Calculated properties

| formula | symmetry | system | theory | remark | result |
|---|---|---|---|---|---|
| CoNiAl<sub>2</sub> | P4/mmm, #123 | (100)-plane biaxial strain: -1.2% | DFT (PBEsol) | - | lattice parameter c 5.686 Å; theoretical density 6.244 g/cm3; nearest-neighbor distance averaged over all atoms 2.451 Å; shortest center-to-vertex distance in the Co coordination polyhedron 2.445 Å; maximum distance from Co to its first-shell neighbors 2.445 Å; out-of-plane strain ε<sub>⊥</sub> for the (100) orientation 1.622 % |
| TiW | Pm-3m | +0.5% biaxial strain in the (001) plane | PET-OMAD-S (machine-learned potential) | - | lowest zone-center optical phonon frequency (negative if imaginary) 259.4 cm-1 |
| HfSi<sub>5</sub>N<sub>8</sub> | Pm, #6 | - | DFT (r2SCAN) | doubtful | formation enthalpy -1.29 eV/atom |
| SnPtSe<sub>4</sub> | - | nanosheet | DFT (r2SCAN) | - | lowest zone-center optical phonon frequency (negative if imaginary) 84.00 cm-1 |
| Co4AgCu3 | I4/mmm | +2.4% uniaxial strain along [001], other dimensions held | DFT (PBE) | - | magnetic moment per atom 0.89 μB per atom |
| Ta2VN3 | P-62m | - | MACE-MPA-0 (machine-learned potential) | - | mean atomic volume 10.7 Å3/atom |
| Li2TaNbO6 | R-3 | +1.6% biaxial strain in the (0001) plane, other dimensions held | SevenNet-l3i5 (machine-learned potential) | - | energy relative to the unstrained structure 5.132 meV per atom; avg. in-plane stress (+ = tension) 4.473 GPa |
| Sr<sub>2</sub>TiSnO<sub>6</sub> | Pmm2, #25 | at the lattice parameters of Ba<sub>2</sub>TiSnO<sub>6</sub> | DFT (r2SCAN) | doubtful | hole effective mass m<sub>h</sub>* harmonically averaged over directions 1.201 m0 |
| SnSiC<sub>2</sub> | P6<sub>3</sub>mc, #186 | - | DFT (PBE) | - | electron effective mass m* 0.32 m0 |
| MnFe3Ni4 | P2/m | -1.5% biaxial strain in the (001) plane | CHGNet 0.3.0 (machine-learned potential) | - | mean atomic volume 11.0 Å3/atom |
| CdSn<sub>2</sub>Te<sub>3</sub> | P-3m1, #164 | - | DFT (r2SCAN) | doubtful | density of states within about 0.2 eV of the Fermi energy 0.058 states/eV per atom |
| BaSrPt<sub>2</sub>As<sub>2</sub> | P-3m1, #164 | - | PET-OMAD-S (machine-learned potential) | - | lowest zone-center optical phonon frequency (negative if imaginary) 45.44 cm-1 |